Simulation summary

* MgY2Te4 (space group #166): rVV10 lowest zone-center optical phonon frequency (negative if imaginary) 31.05 cm-1
* RhPt5 (space group #12): PET-MAD-S 1.6 (machine-learned potential) lowest zone-center optical phonon frequency (negative if imaginary) 67.72 cm-1
* B2Ga2Al3P7 (space group #160): r2SCAN meta-GGA lowest zone-center optical phonon frequency (negative if imaginary) 54.89 cm-1
* SnSiAs2 (space group #122): r2SCAN meta-GGA lowest zone-center optical phonon frequency (negative if imaginary) 48.15 cm-1